First-principles data

## HfAl₂MgN₄ in P2/m
MS0 results
energy of formation: -1.39 eV per atom

## FeTi₂B₆ in R-3m
DFT-HSE06 results
energy of formation: -0.73 eV per atom

## Nb₂C (niobium hemicarbide) in Pnnm
rev-vdW-DF2 results
energy of formation: -0.57 eV per atom
experiment: Nb2C (phase not stated): formation enthalpy = -190 kJ/mol (298 K)

## Al₃Cu₃NbTa in P4mm
DFT-r2SCAN results
energy of formation: -0.07 eV per atom

## WSnS₂Se₂ in P-6m2
SCAN+rVV10 results
energy of formation: -0.31 eV per atom

## NaBiTi₂O₆ (BNT) in R3
WC results
remark: doubtful: it includes the strain energy of another functional's geometry
energy of formation: -2.57 eV per atom

## Y₃S₂ in R-3m
PET-OMat-S (machine-learned potential) results
energy of formation: -1.63 eV per atom

## Pt3Zn in Cmmm
PET-OMat-S (machine-learned potential) results
energy of formation: -0.33 eV per atom

## Zn₂Cd₃MgSe₆ in P3m1
PET-OMat-S (machine-learned potential) results
energy of formation: -0.74 eV per atom

## Rh₃CaSiGe in P-6m2
DFT-PBEsol results
energy of formation: -0.83 eV per atom

## In₂Ti₆CN in Fm-3m
DFT-PBEsol results
energy of formation: -0.82 eV per atom

## ordered Mg₀.₅Zn₀.₅Te in P3m1
DFT-r2SCAN results
energy of formation: -0.79 eV per atom

## Ag₃Pd₅ in Cmmm
DFT-HSE06 results
energy of formation: -0.09 eV per atom

## Pt₃Ag in Pmmm
r2SCAN+rVV10 results
energy of formation: 0.02 eV per atom

## LaAuAl in P-62m
SevenNet-0 (machine-learned potential) results
energy of formation: -0.75 eV per atom

## Ni₂W in Immm
rev-vdW-DF2 results
remark: doubtful: it includes the strain energy of another functional's geometry
energy of formation: -0.09 eV per atom

## Ba₃S₂Te in P-3m1
DFT-PBEsol results
energy of formation: -2.00 eV per atom

## NbTaN in P-3m1
DFT-r2SCAN results
energy of formation: -0.92 eV per atom

## VCu₂LiSe₄ in P-42m
DFT-r2SCAN results
energy of formation: -0.76 eV per atom

## HfNb2TaC4 in P2/m
DFT-r2SCAN results
energy of formation: -0.83 eV per atom

## NbLaS₄ in P2/c
PET-MAD-S 1.6 (machine-learned potential) results
energy of formation: -1.67 eV per atom

## SnAuNi in I4/mmm
LAK results
remark: doubtful: it includes the strain energy of another functional's geometry
energy of formation: 0.07 eV per atom

## HfZrMn2Fe2P4 in C222
DFT-PBEsol results
energy of formation: -1.00 eV per atom

## Zr4PtGe in I422
DFT-PBEsol results
energy of formation: -0.75 eV per atom

## ZnHgCa₂S₄ in R3m
DFT-HSE06 results
energy of formation: -1.26 eV per atom

## ordered TiS₀.₅Se₁.₅ in P-3m1
vdW-DF-cx results
energy of formation: -1.34 eV per atom

## RbTlTeSe4 in Cm
r2SCAN+SOC results
remark: doubtful: it includes the strain energy of another functional's geometry
energy of formation: -0.47 eV per atom

## PbMgSeS in I4₁md
PET-MAD-S 1.6 (machine-learned potential) results
energy of formation: -1.04 eV per atom

## Zr₂CN₄ in P-3m1
DFT-HSE06 results
energy of formation: -1.18 eV per atom

## ZnScPO in P4/nmm
DFT-r2SCAN results
energy of formation: -1.88 eV per atom

## ScLaAsTe in R3m
OFR2 results
energy of formation: -1.57 eV per atom

## LaAuS2 in R-3m
SCAN results
remark: doubtful: it includes the strain energy of another functional's geometry
energy of formation: -1.55 eV per atom